Simulation summary

m-hafnium oxide, Ti interstitial, charge +3, spin 1/2, about C1 symmetry, nucleus: Hf with 7 O at 1.99 to 2.34 Å and 1 Ti at 2.57 Å, 2.57 Å from the atom with the most spin by DFT-HSE06 (remark: hardly checked against measurements for such a metal; the isotropic part lacks core polarization) -> ¹⁷⁷Hf HFC principal value A_ii (lowest in magnitude) -1.20 MHz, principal component of A(¹⁷⁷Hf) with the second-largest magnitude -2.93 MHz, ¹⁷⁷Hf principal hyperfine coupling constant (largest in magnitude) 12.7 MHz
planar layered-hexagonal GaN, constrained flat, σ_ij = 0 for all components by DFT-PBEsol (remark: not checked against measurements) -> energy relative to the wurtzite-type (B4) structure 468.1 meV per formula unit
InGaZnO4 [P2/m], Hf on In's site next to a vacancy of O, with its cations ordered, on the In site with 6 O neighbours at a mean 2.19 Å and the O site with 1 Ga + 3 In neighbours at a mean 2.15 Å, net spin 1 μB at charge +2 and 0 μB at charge +1, in a metastable form at charge +1 by DFT-HSE06 (remark: one charge is never the lowest (negative U); the pair isn't bound at some charges; from an extrapolated curve; such values missed their lab check) -> E(q = +1, R_eq of q = +2) − E(q = +1, R_eq of q = +1) 0.81 eV, Huang–Rhys factor on the q = +1 potential energy surface, starting from the q = +2 structure 33
gaseous H2CN, name: methaniminyl radical by PBE0-D3(BJ)//ωB97X-D3(BJ) (remark: not checked against measurements) -> vertical ionization potential 10.74 eV, adiabatic IP (cation undergoes rearrangement) 7.59 eV, E(neutral) − E(anion) with both at the neutral equilibrium geometry 0.24 eV, anion VDE 0.45 eV
single Mo adatom on the Cu(110) surface by r2SCAN+rVV10 (remark: this method missed its lab check on metal adatoms; functionals disagree on its spin; one such structure, met by chance) -> adsorption energy of the atom from vacuum, after it has incorporated into or reconstructed the surface -3.433 eV
gas-phase dissociation Hhfac⁺ → CF3C(O)CHC(CF2)OH + F⁺, parent molecule: hexafluoroacetylacetone (enol) by ωB97M-V//ωB97X-D3(BJ) (remark: not checked against measurements) -> dissociation energy D_0 12.06 eV
H_i point defect near the interface of a-HfO2 on a-Al2O3, host a-Al2O3, depth from interface 2: 4.6 Å, bonded neighbors: 1 O at q = +1, 2 Al at q = -1 by DFT-HSE06 (remark: one site in one model; this method missed its lab check; includes rebonding) -> ΔQ between the relaxed geometries of charge states +1 and -1 11.0 amu^½ Å
Si28B24N54C8H10 model of amorphous SiBCN with 8 at.% hydrogen, reaction Si-N + H2O → Si-OH + H-N of one molecule with one Si-N bond, 3-bond average, typical sites by r2SCAN+rVV10 (remark: this method missed its lab check on reaction energies; the glass is a bond-switching model; this glass's gap and easiest reactions may be those of defects; many such bonds gave no path; at some sites the attacked bond doesn't fully break) -> ΔE_r with respect to the isolated gas molecule and the empty glass host (exothermic if < 0) 0.79 eV
SiGe etching by aqueous HF2⁻ plus NH4⁺ (cluster Si(GeH3)(OH)2-GeH3, Si-Ge bond broken), associative route in 1 M pre-associated etchant with 3 extra explicit solvent waters by ωB97M-V/C-PCM//B3LYP-D4 (remark: this method missed its lab check; the change with temperature is unreliable; ωB97M-V's barriers for Ge and SiGe are far above those from measured etch rates) -> log10 of the pseudo-first-order Eyring rate constant per bond in s⁻¹ at 80 °C and 1 mol/L preassociated etchant 4.0
dissociation of adsorbed CH3C(O)CHC(CH2)O into CH3CCHC(CH2)O* and O* on Si-terminated NiSi2(111) by optB88-vdW//rev-vdW-DF2 (remark: not checked against measurements) -> ΔE_rxn (species adsorbed separately) 0.03 eV
In-Zn-O in the amorphous phase (In:Zn at. ratio 1:2), In atom (bonded to 5 O and 1 H; to 6 O without the defect; 2.21 Å from the defect) at an O vacancy holding two H (charge +2; as one H on metal and a hydroxyl; the missing O was bonded to 2 In and 2 Zn; nearest metals Zn at 1.9 Å, In at 2.0 Å, In at 2.3 Å, Zn at 3.0 Å and Zn at 3.5 Å) by DFT-r2SCAN (remark: such values missed their lab check, which had only other elements; a learned potential made the glass) -> ¹¹⁵In quadrupolar coupling constant C_Q 129 MHz, quadrupolar asymmetry 0.49
β-gallium oxide, Sb-on-Ga substitution, lowest-energy configuration for each charge state by DD-r2SCAN (remark: not checked against measurements) -> transition level ε(0/2+) measured from the VBM 4.49 eV, pressure dependence of the (+2/0) level above E_V, d(E_T − E_V)/dP 30 meV/GPa, pressure coefficient of E_C − ε(+2/0) 15 meV/GPa